A Si atom (in C3H9Si; bonded to 3 C, and to N of the surface) of the adsorbed product of the step N-H* + SiMe3(NMe2) → N-SiMe3* + HNMe2 on monoclinic HfO2(001) after amination, with bridge-bonded NH2 at 3.8 nm⁻² and bridge-bonded OH at 3.8 nm⁻² (adsorbed at an areal density of 0.95/nm²) was studied in r2SCAN on r2SCAN+rVV10 geometries (remark: the surface is metastable, as it has a lower form; the product may have lower forms), where its Bader charge of Si (ground state) equals 2.87 e, its Bader charge of Si (with the core hole, counting its charge) equals 2.14 e and its adsorbate's gain of Bader electrons with the core hole (which overstates the charge transfer) equals 0.31.
A surface Si atom (bonded to 3 Co and 3 Si, and to O of the adsorbate; level with the adsorbate-free surface's top heavy atom) beside reacted H2O2 (split into OH (on Si) and OH (on Co and Si)) on bare CoSi2(111), ending in a Si-Co-Si trilayer (coverage 0.91 per nm²) was studied in PBEsol ΔSCF on r2SCAN+rVV10 geometries (remark: its lab check passed, but had no case like this; other products may be lower), where its core-level Si 2p3/2 binding energy (from the Fermi level, calibrated to one measured line) equals 99.73 eV and its core-level Si 2p3/2 binding-energy shift (relative to the substrate's own line) equals 0.15 eV.
Co replacing Zn (Co_Zn) in indium gallium zinc oxide (ZnInGaO4) (space group R3m, rhombohedral) was studied in hybrid DFT (HSE06) (remark: a charge may not be stable; this method missed its lab check), where its highest stable charge equals 2 e.
Within RPBE//r2SCAN+rVV10, the reaction SiMe3(NMe2) → C5H14NSi* + H* (by C-H scission, on the surface's metal atoms; SiMe3(NMe2) = (dimethylamino)trimethylsilane) on (2×2)-O/Ru(0001) with 1/4 ML of O at hcp sites (surface cell area 1.01 nm²) (remark: r2SCAN+rVV10 missed its lab check on barriers) is found to have an activation barrier (from the adsorbed state) of 0.14 eV and a transition-state energy (relative to the separated reactants) of 0.89 eV.
Within DFT (r2SCAN), W solute at the Σ13 (431)/[-111] symmetrical tilt grain boundary of bcc Mo (substitutional at a Mo site 2.3 Å from the GB plane, one solute per 1.01 nm²) (remark: this method missed its lab check) is found to have a segregation energy from a substitutional site in bulk Mo (negative if bound) of 0.10 eV.
Within HSE06 (relaxed in HSE06), N on O's site in amorphous Ga-Zn oxide (Ga:Zn = 1:1) (at an O site originally bonded to Ga at 1.79 Å, Zn at 1.90 Å, Zn at 1.95 Å) (remark: a learned potential made the glass; not checked against measurements, and a related check on crystals missed; one site in one model; includes a lasting rearrangement of the glass) is found to have an effective correlation energy U of 0.30 eV.
The reaction Ga(SCH3)3* → Ga vacancy + Ga(SCH3)3(g) at a top Ga atom (originally bonded to 3 F and 2 O) on F-terminated β-Ga2O3(010) (11.6 F/nm²) (1.37 nm² supercell) was studied in ωB97M-V//r2SCAN+rVV10 (remark: not checked against measurements; a state may be metastable; the surface is metastable, as it has a lower form), where its desorption energy of the etch product equals 5.29 eV.
The reaction O-H* + Ge2H6 → O-GeH2(GeH3)* + H2 on amorphous Si2N2O functionalized with NH2 at 1.7/nm², OH at 3.4/nm² and NH at 3.4/nm² (1.18 nm² periodic slab, gas held at 10 Pa) was studied in transition-state theory on rev-vdW-DF2//r2SCAN+rVV10 (remark: this method missed its lab check on sticking probabilities; its edge-sharing tetrahedra may be unusually reactive; one patch of a glass that a learned potential made; the slab has a lower form; with estimated vibrations), where its log10 of the net rate per site in s⁻¹, ignoring competing reactions (150 °C) equals -15.5, its log10 of the net rate per site in s⁻¹, ignoring competing reactions (250 °C) equals -12.7, its log10 of the net rate per site in s⁻¹, ignoring competing reactions (350 °C) equals -10.7 and its log10 of the net rate per site in s⁻¹, ignoring competing reactions (450 °C) equals -9.3.